[r2SCAN] Ru-site Cl at the coincidence interface of RuAl(110) on O-terminated α-quartz SiO2(0001), most favorable segregation site, 1 solute per 1.26 nm², supercell with 10:6 surface cells, rotation angle 0°, in-plane strains in SiO2 of 1.1% and -1% (remark: an idealized interface, with no sites tried inside the SiO2; the partner has distorted; the host has moments that may be an artifact; the interface was relaxed in a higher electronic state): shortest Cl-Al distance from the solute = 2.24 Å, shortest Cl-O distance from the solute = 2.83 Å, shortest Cl-Si distance from the solute = 3.00 Å, Bader charge of the Cl solute = -0.88 e, Voronoi volume of the Cl solute = 19.7 Å³